Computed values

Within r2SCAN, 4H-GeC (uniaxial ε_[0001] = -4.5%, ε<sub>⊥</sub> = 0) is found to have a conduction-band effective mass of 0.33 m₀. Within PBEsol, Lu<sub>2</sub>AsTe (P6<sub>3</sub>/mmc) (at the lattice parameters of Sc<sub>2</sub>AsTe) is found to have a bulk elastic modulus of 117 GPa. the Au-In-Sn-Bi compound AuIn<sub>2</sub>SnBi (P3m1) (ε<sub>biax</sub> = +1.5% in the (0001) plane) was studied in r2SCAN, where its a-axis lattice constant equals 4.611 Å, its lattice parameter c equals 7.531 Å, its D<sub>calc</sub> equals 9.034 g/cm³, its average nearest-neighbor distance ⟨d<sub>NN</sub>⟩ equals 2.881 Å, its shortest Sn–X distance (X in the first shell) equals 2.958 Å and its distance from Sn to its farthest first-shell neighbor equals 3.328 Å. the Pd-Ni-Bi-In compound PdNi<sub>2</sub>BiIn<sub>6</sub> (Pm) was studied in r2SCAN, where its D<sub>calc</sub> equals 8.306 g/cm³, its average nearest-neighbor distance ⟨d<sub>NN</sub>⟩ equals 2.660 Å, its a-axis lattice constant equals 7.307 Å, its b-axis lattice constant equals 4.383 Å, its lattice parameter c equals 7.460 Å and its conventional unit-cell parameter β equals 110.2 °. Ti<sub>3</sub>SSe<sub>3</sub>Te<sub>2</sub> (P3m1) was studied in HSE06+D3(BJ) (remark: doubtful: it includes the strain energy of another functional's geometry), where its formation energy per atom equals -1.15 eV/atom. CoPt5 (Amm2) was studied in PET-OMat-S (machine-learned potential) (remark: without LO-TO splitting), where its highest Γ-point phonon frequency equals 185 cm^-1. ordered In<sub>0.5</sub>Al<sub>0.5</sub>Cl<sub>3</sub> (C2) was studied in HSE06+BSE, where its binding energy E<sub>b</sub> of the lowest-energy direct exciton equals 1.296 eV, its E<sub>X</sub> (lowest bright state) equals 4.292 eV, its energy at which optical absorption first reaches 10 per micrometre equals 4.244 eV, its reflectance R at λ = 589 nm equals 10.08 % and its refractive index at 589 nm equals 1.930. the magnesium lead zinc selenide MgPbZn<sub>2</sub>Se<sub>4</sub> (I-42m) was studied in r2SCAN, where its mean atomic volume equals 27.2 Å^3/atom. Sn4Si7C (Pm) (-2% biaxial strain in the (010) plane) was studied in PBEsol, where its density of states within about 0.4 eV of the Fermi energy equals 0.162 states/eV per atom, its strain energy E<sub>s</sub> equals 8.073 meV/atom and its average in-plane normal stress (+ tensile, − compressive) equals -2.842 GPa. NaMg2AlSeS3 (Cm) (-1% biaxial strain in the (010) plane) was studied in r2SCAN, where its strain energy E<sub>s</sub> equals 0.733 meV/atom and its average in-plane normal stress (+ tensile, − compressive) equals -0.473 GPa. the niobium vanadium oxide NbVO<sub>5</sub> (Cc) was studied in PET-OMAD-S (machine-learned potential), where its lowest zone-center optical phonon frequency (negative if imaginary) equals 118.8 cm^-1. Within LDA (VWN), the Lu-Ir-Al compound LuIrAl (P-62m) (ε<sub>biax</sub> = -3.6% in the (0001) plane) is found to have a density of states within about 0.2 eV of the Fermi energy of 0.773 states/eV per atom. Within PBEsol, In<sub>5</sub>N<sub>3</sub>As<sub>2</sub> (I4/mmm) (under an applied pressure of 12 GPa) is found to have a mean atomic volume of 15.5 Å^3/atom. the scandium indium sulfide ScIn<sub>3</sub>S<sub>6</sub> (R-3) ((10-10) biaxial strain, ε<sub>∥</sub> = +1%, ε<sub>⊥</sub> = 0) was studied in r2SCAN, where its conduction-band effective mass equals 0.18 m₀. Within r2SCAN, the Ti-Ta-Fe-Co compound TiTaFeCo (F-43m) is found to have a net magnetic moment μ of 0.45 μB/atom. the Mn-Co-Pt-Ni compound MnCo<sub>2</sub>Pt<sub>5</sub>Ni<sub>2</sub> (P2/m) was studied in optB86b-vdW (remark: doubtful: it includes the strain energy of another functional's geometry), where its formation energy per atom equals -0.12 eV/atom.